Calculations on Ag2In2STeSe2 (C2) with HSE06 yield a density of 5.515 g/cc, an average distance from each atom to its closest neighbor of 2.577 Å, a cell parameter a of 13.36 Å, a unit-cell parameter b of 6.188 Å, a lattice parameter c of 6.210 Å and a cell angle beta (conventional cell) of 116.5 deg.

Calculations on PdPt5B4 (C2) with r²SCAN yield a density of 15.24 g/cc, an average distance from each atom to its closest neighbor of 2.152 Å, a cell parameter a of 8.859 Å, a unit-cell parameter b of 5.878 Å, a lattice parameter c of 5.340 Å and a cell angle beta (conventional cell) of 118.1 deg.

Calculations on Ge2BiSbS2Te3 (Cm) with rev-vdW-DF2 yield a density of 6.066 g/cc, an average distance from each atom to its closest neighbor of 2.808 Å, a cell parameter a of 34.42 Å, a unit-cell parameter b of 4.118 Å, a lattice parameter c of 7.147 Å and a cell angle beta (conventional cell) of 94.02 deg.

Calculations on SrCa2LaNi8 (R3m) with r²SCAN yield a density of 6.836 g/cc, an average distance from each atom to its closest neighbor of 2.669 Å, a cell parameter a of 5.097 Å, a lattice parameter c of 25.14 Å, an average bond length from Ca to its 16 closest atoms of 3.003 Å and an average bond length from Sr to its 16 closest atoms of 3.055 Å.

With r²SCAN, we obtain for CoNiIn12 (I4/mmm) a density of 7.654 g/cc, an average bond length from Ni to its 8 closest atoms of 2.713 Å and an average bond length from Co to its 8 closest atoms of 2.692 Å.

Calculations on BaSrScTiO6 (F-43m) with r²SCAN yield a density of 5.189 g/cc, an average distance from each atom to its closest neighbor of 2.152 Å, a cell parameter a of 8.091 Å, an average bond length from Ba to its 12 closest atoms of 2.861 Å and an average bond length from Sr to its 12 closest atoms of 2.861 Å.

Calculations on ordered InSe0.5S0.5 (P1) with r2SCAN+D3(BJ) yield a density of 5.570 g/cc, an average distance from each atom to its closest neighbor of 2.591 Å, an average bond length from Se to its 3 closest atoms of 2.673 Å and an average bond length from S to its 3 closest atoms of 2.571 Å.

Calculations on CrIn2S4 (Imma) with PBEsol yield a density of 4.612 g/cc, an average distance from each atom to its closest neighbor of 2.453 Å, a cell parameter a of 7.326 Å, a unit-cell parameter b of 7.713 Å, a lattice parameter c of 10.45 Å and an average bond length from S to its 4 closest atoms of 2.522 Å. In the lab, CrIn2S4 (spinel, Fd-3m) shows a density of 4.58 g/cm³ (X-ray density).

With HSE06+D3, we obtain for Hg6As3PCl4 (P1) a density of 6.503 g/cc, an average distance from each atom to its closest neighbor of 2.421 Å, a cell parameter a of 6.175 Å, a unit-cell parameter b of 8.438 Å, a lattice parameter c of 8.855 Å and an average bond length from As to its 3 closest atoms of 2.486 Å.

With r²SCAN, we obtain for Tl3In3Ga2C6 (Pm) a density of 8.094 g/cc, an average distance from each atom to its closest neighbor of 2.146 Å, a cell parameter a of 6.744 Å, a unit-cell parameter b of 3.667 Å, a lattice parameter c of 10.01 Å and a cell angle beta (conventional cell) of 104.3 deg.

With r2SCAN+rVV10, we obtain for SnMoPtSe6 (Cm) a density of 6.967 g/cc, an average distance from each atom to its closest neighbor of 2.508 Å, a cell parameter a of 13.22 Å, a unit-cell parameter b of 3.647 Å, a lattice parameter c of 8.884 Å and a cell angle beta (conventional cell) of 100.5 deg.

Calculations on Ir2Ni12CuAg (Cmmm) with r²SCAN yield a density of 11.28 g/cc, an average distance from each atom to its closest neighbor of 2.461 Å, a cell parameter a of 7.051 Å, a unit-cell parameter b of 10.20 Å, a lattice parameter c of 5.160 Å and an average bond length from Cu to its 12 closest atoms of 2.538 Å.

Calculations on Zr2WCr3 (R-3m) with r²SCAN yield a density of 9.131 g/cc, an average distance from each atom to its closest neighbor of 2.701 Å, a cell parameter a of 5.099 Å, a lattice parameter c of 12.65 Å and an average bond length from Cr to its 6 closest atoms of 2.557 Å.

Calculations on Li3MgRh4Zn4 (Cm) with r²SCAN yield a density of 7.405 g/cc, an average distance from each atom to its closest neighbor of 2.587 Å, a cell parameter a of 5.932 Å, a unit-cell parameter b of 8.354 Å, a lattice parameter c of 6.663 Å and a cell angle beta (conventional cell) of 102.7 deg.

With r²SCAN, we obtain for YLuSc2Ta4O16 (C2) a density of 7.964 g/cc, an average distance from each atom to its closest neighbor of 1.954 Å, a cell parameter a of 7.541 Å, a unit-cell parameter b of 10.75 Å, a lattice parameter c of 6.864 Å and a cell angle beta (conventional cell) of 92.21 deg.

With r²SCAN, we obtain for Y3Sc2InN6 (Pmm2) a density of 5.784 g/cc, an average distance from each atom to its closest neighbor of 2.328 Å, a cell parameter a of 3.343 Å, a unit-cell parameter b of 4.766 Å, a lattice parameter c of 10.01 Å and an average bond length from Sc to its 6 closest atoms of 2.318 Å.

Calculations on CuAg3Si2S2Se4 (P1) with HSE06 yield a density of 5.029 g/cc, an average distance from each atom to its closest neighbor of 2.322 Å, a cell parameter a of 6.362 Å, a unit-cell parameter b of 7.007 Å, a lattice parameter c of 7.009 Å and an average bond length from Cu to its 4 closest atoms of 2.450 Å.

Calculations on ScGa11Ge6O30 (P1) with r²SCAN yield a density of 5.359 g/cc, an average distance from each atom to its closest neighbor of 1.817 Å, a cell parameter a of 7.249 Å, a unit-cell parameter b of 7.276 Å, a lattice parameter c of 10.17 Å and an average bond length from Sc to its 6 closest atoms of 2.085 Å.

Calculations on LaCe2Sn3Bi6 (C2/m) with PBEsol yield a density of 10.05 g/cc, an average distance from each atom to its closest neighbor of 3.340 Å, a cell parameter a of 11.61 Å, a unit-cell parameter b of 6.956 Å, a lattice parameter c of 8.319 Å and a cell angle beta (conventional cell) of 92.85 deg.

With r²SCAN, we obtain for V3PtS7Te (R3m) a density of 4.963 g/cc, an average distance from each atom to its closest neighbor of 2.366 Å, a cell parameter a of 6.990 Å, a lattice parameter c of 16.60 Å and an average bond length from V to its 6 closest atoms of 2.439 Å.

With PBEsol, we obtain for Cu4CdHgSn2Te8 (Amm2) a density of 6.442 g/cc, an average distance from each atom to its closest neighbor of 2.615 Å, a cell parameter a of 8.769 Å, a unit-cell parameter b of 8.759 Å, a lattice parameter c of 12.25 Å and an average bond length from Cd to its 4 closest atoms of 2.805 Å.

Calculations on LiMn3Pt4Sn4 (P-43m) with r²SCAN yield a density of 9.922 g/cc, an average distance from each atom to its closest neighbor of 2.675 Å, a cell parameter a of 6.204 Å, an average bond length from Li to its 4 closest atoms of 2.723 Å and an average bond length from Mn to its 4 closest atoms of 2.675 Å.

With PBEsol, we obtain for Ge5As (C2/m) a density of 6.337 g/cc, an average distance from each atom to its closest neighbor of 2.647 Å, a cell parameter a of 11.38 Å, a unit-cell parameter b of 3.773 Å, a lattice parameter c of 6.522 Å and a cell angle beta (conventional cell) of 124.9 deg.

Calculations on In2AlGaSe3Te (Pm) with r2SCAN+D3(BJ) yield a density of 5.021 g/cc, an average distance from each atom to its closest neighbor of 2.517 Å, a cell parameter a of 6.835 Å, a unit-cell parameter b of 3.930 Å, a lattice parameter c of 8.809 Å and a cell angle beta (conventional cell) of 105.0 deg.

With r²SCAN, we obtain for Ta4CrW3N4 (I4mm) a density of 15.83 g/cc, an average distance from each atom to its closest neighbor of 2.171 Å, a cell parameter a of 4.329 Å, a lattice parameter c of 15.49 Å, a mean nearest-neighbour distance of Cr of 2.098 Å and a mean nearest-neighbour distance of W of 2.184 Å.

With r2SCAN+D3(BJ), we obtain for silicon ditelluride (Ibam) a density of 4.519 g/cc, an average distance from each atom to its closest neighbor of 2.523 Å, a cell parameter a of 6.775 Å, a unit-cell parameter b of 9.548 Å, a lattice parameter c of 6.436 Å and an average bond length from Te to its 2 closest atoms of 2.523 Å. When SiTe2 (CdI2 type, P-3m1) is measured, the density is 4.39 g/cm³ (pycnometry).

With HSE06, we obtain for KRbSn2SO2 (C2/m) a density of 3.750 g/cc, an average distance from each atom to its closest neighbor of 2.421 Å, a cell parameter a of 10.44 Å, a unit-cell parameter b of 6.291 Å, a lattice parameter c of 6.555 Å and a cell angle beta (conventional cell) of 118.8 deg.

With r²SCAN, we obtain for AlTaO4 (P2/c) a density of 7.483 g/cc, an average distance from each atom to its closest neighbor of 1.898 Å, a cell parameter a of 4.525 Å, a unit-cell parameter b of 5.458 Å, a lattice parameter c of 4.887 Å and a cell angle beta (conventional cell) of 91.42 deg. When AlTaO4 (alumotantite, Pbcn) is measured, the density is 7.47 g/cm³.

With r²SCAN, we obtain for Mg2HfZrNi4 (Cmmm) a density of 7.719 g/cc, an average distance from each atom to its closest neighbor of 2.674 Å, an average bond length from Zr to its 14 closest atoms of 2.866 Å and an average bond length from Hf to its 14 closest atoms of 2.857 Å.

With r²SCAN, we obtain for SrPd2AsP3 (Imm2) a density of 5.478 g/cc, an average distance from each atom to its closest neighbor of 2.407 Å, a cell parameter a of 5.683 Å, a unit-cell parameter b of 7.014 Å, a lattice parameter c of 7.124 Å and an average bond length from P to its 4 closest atoms of 2.305 Å.

With PBEsol, we obtain for BaAg2SnTe3Se (P1) a density of 6.208 g/cc, an average distance from each atom to its closest neighbor of 2.749 Å, a cell parameter a of 6.762 Å, a unit-cell parameter b of 6.898 Å, a lattice parameter c of 6.964 Å and an average bond length from Te to its 2 closest atoms of 2.752 Å.

Calculations on La2PdRh (Pm) with r²SCAN yield a density of 8.244 g/cc, an average distance from each atom to its closest neighbor of 2.945 Å, an average bond length from Rh to its 9 closest atoms of 3.064 Å and an average bond length from Pd to its 9 closest atoms of 3.067 Å.